Calculated properties

Within HSE06, PdIrGeSi (space group P4mm, no. 99) is found to have a density of states N(E) averaged over approximately EF ± 0.2 eV of 0.294 states/eV per atom and an average Fermi velocity of 6.839 10⁵ m/s.